{"formula": "ordered CdS0.75Se0.25", "sg": "No. 139", "xc": "PET-MAD-S 1.6 (machine-learned potential)", "lowest zone-center optical phonon frequency (negative if imaginary) [cm^-1]": 54.25}
{"formula": "yttrium germanide Y3Ge2", "sg": "No. 166", "xc": "HSE06+D3(BJ)", "lowest zone-center optical phonon frequency (negative if imaginary) [cm^-1]": 72.39}
{"formula": "RbKLiP", "sg": "P63mc", "xc": "rVV10", "remark": "doubtful: it relaxed to a cell whose proportions differ from the given one's by over 8%", "computed bandgap [eV]": 0.22}
{"formula": "Al2As2GaSb", "sg": "No. 8", "xc": "PET-OMat-S (machine-learned potential)", "G_VRH [GPa]": 35.27, "E_Hill [GPa]": 87.89, "Poisson's ratio (Hill)": 0.246, "Vickers hardness HV from an empirical formula [GPa]": 5.326, "aggregate compressional wave velocity VP [km s⁻¹]": 4.958, "transverse elastic wave velocity in the polycrystal [km s⁻¹]": 2.878}
{"formula": "WC-type MoN", "sg": "P-6m2", "case": "+2.4% shear strain between [11-20] and [0001]", "xc": "HSE06", "lowest zone-center optical phonon frequency (negative if imaginary) [cm^-1]": 485.0}
{"formula": "potassium cobalt oxide KCoO2", "sg": "No. 129", "case": "(001) in-plane biaxial strain of +1%", "xc": "r2SCAN", "remark": "not the ground state", "lowest zone-center optical phonon frequency (negative if imaginary) [cm^-1]": 100.1}
{"formula": "GePt3Si2TiZr2", "sg": "No. 44", "case": "shear strain of +1.5% between the [010] and [001] directions", "xc": "r2SCAN", "average nearest-neighbor distance [Å]": 2.564, "shortest bond length from Ti to its first coordination sphere [Å]": 2.544, "maximum first-shell bond length around titanium [Å]": 2.553}
{"formula": "Heusler Co2GeMn", "case": "pressure: 7.5 GPa", "xc": "r2SCAN", "volume per atom [Å^3/atom]": 11.1}